| compound | symmetry | system | functional | remark | result |
|---|---|---|---|---|---|
| InSn (102) | P4/mmm | - | r2SCAN+rVV10 | perhaps lowered by a distortion | surface energy 0.53 J m-2 |
| ordered Hg0.5Cd0.5Te | I-42d | temperature: 300 | r2SCAN+rVV10 | - | lattice contribution to the c-axis thermal conductivity at room temperature from Boltzmann transport theory at the r2SCAN level 0.64 W m-1 K-1 |